DFT results

We ran PET-OMat-S (machine-learned potential) on cubic VNiSi in F-43m and found that its bulk elastic modulus is 158 GPa.
When trigonal Pb<sub>3</sub>C<sub>2</sub>Ge in P3m1 (+1.5% uniaxial strain parallel to [0001]) is calculated with r²SCAN+rVV10, the theoretical band gap is 0.00 eV.
We ran PBE on tetragonal Zr<sub>2</sub>GeSiO<sub>8</sub> in I-4 (-1.2% uniaxial strain parallel to [110]) and found that its atomic volume is 10.4 Å^3/atom.
When trigonal B<sub>2</sub>NP in P3m1 is calculated with PBE, the lowest ω<sub>opt</sub>(Γ) (< 0 if imaginary) is 275.3 cm-1.
We ran PBEsol on MnSiN2 in Pna21 and found that its m<sub>e</sub>* is 3.47 m_e.
When orthorhombic PdNiAg<sub>2</sub> in Pmmm is calculated with PBEsol, the theoretical band gap is 0.00 eV.
When orthorhombic MnFePtPd in Cmmm (at the lattice parameters of MnFePtNi) is calculated with PBEsol, the ⟨d<sub>NN</sub>⟩ is 2.525 Å and the average Pd-site bond length (12 nearest neighbors) is 2.630 Å.
We ran LDA on Ru2B3 in P63/mmc and found that its density of states within about 0.2 eV of the Fermi energy is 0.202 states/eV per atom.
When tetragonal Li<sub>2</sub>PbGeS<sub>4</sub> in I-4 ((001) plane strained biaxially by -2%) is calculated with PBEsol, the m<sub>h</sub>* (harmonic average over directions) is 0.997 m_e, the strain-induced change in total energy is 1.917 meV atom⁻¹ and the mean in-plane stress σ<sub>∥</sub> (positive = tensile) is -0.630 GPa.
We ran LDA on tetragonal HZO in P-4m2 and found that its atomic volume is 10.7 Å^3/atom.
We ran HSE06@PBE on cubic perovskite cesium cadmium fluoride in Pm-3m ((001) plane strained biaxially by -1%) and found that its theoretical smallest direct gap is 6.796 eV.
When trigonal Ga<sub>2</sub>InN<sub>3</sub> in P-3m1 is calculated with PET-MAD-S 1.6 (machine-learned potential), the bulk elastic modulus is 224 GPa.